DFT results

HSE06 hybrid DFT predicts that the silicon migration pathway O–Si(IV)–O at the interface between (001) silicon and SiO$_{2}$ (model A, around site 31, 161° and 148° Si–O–Si angles) has an E$_{form}$ vs. the atom in crystalline Si of 4.63 eV and an E$_{final}$ − E$_{initial}$ for the jump of -0.871 eV.
HSE06 (VASP, on relaxed structures) gives the interfacial P jump in Si(110)/SiO$_{2}$ (model C, O-Si⁴⁺-O route around site 5, ∠Si-O-Si 129°/154°, strain ε = +2.4%) an E$_{form}$ vs. the atom in crystalline Si of 2.95 eV and an E$_{final}$ − E$_{initial}$ for the jump of -0.502 eV.
r2SCAN (CP2K, on a learned potential's structure) predicts that B diffusion along the Si³⁺-Si³⁺-O path at the Si(001)/SiO$_{2}$ interface (model B, entry 2, Si-Si bond length 2.26 Å, Si-O-Si bond angle 125°) has an E$_{form}$ vs. the atom in crystalline Si of 4.74 eV and an E$_{final}$ − E$_{initial}$ for the jump of -2.97 eV.
PET-MAD (a learned potential) predicts that Ge migration via O-Si⁴⁺-O in amorphous SiO$_{2}$ (model E, around site 31, Si-O-Si angles 120° and 120°) has an E$_{form}$ vs. the atom in crystalline Si of 3.35 eV and an activation barrier E$_{a}$ for the diffusion jump of 0.952 eV.